1. Nb substituting for Mo next to F substituting for S in free-standing single-layer 2H-MoS2: HSE06 hybrid DFT (remark: such sites, shapes and spins missed their lab check) atomic charge of Nb by Bader partitioning, total charge -1 1.80 e, dNN(F–Mo), q = -1 2.13 Å, atomic charge of F by Bader partitioning, total charge -1 -0.75 e